DFT results

r2SCAN gives a nanosheet of WMo3SSe7 (biaxially strained in plane by -2%) a mean nearest-neighbor separation of 2.486 angstrom, a z_max − z_min of the atomic positions of 3.450 angstrom, a smallest first-neighbour distance of selenium of 2.512 angstrom and a first-shell Se bond distance (max.) of 2.530 angstrom.

PBEsol predicts that AuNi3Ag2Sn2 (Pmm2) (remark: doubtful: it includes the strain energy of another functional's geometry) has a formation energy of -0.04 eV/atom.

BLYP predicts that LuSe (lutetium selenide) (#186) (remark: doubtful: it includes the strain energy of another functional's geometry) has a formation energy of -1.17 eV/atom.

PBE gives Fe2Co4PbSi (iron cobalt lead silicide) (#166) (-0.5% (0001) biaxial strain) a DOS near EF (about ±0.2 eV) of 0.617 states/eV per atom, a near-EF spin polarization of -23.41 %, a largest local magnetic moment (spin contribution) of 2.722 Bohr magnetons, a strain energy of 0.488 meV per atom and a ⟨σ∥⟩ (tension positive) of -1.202 GPa.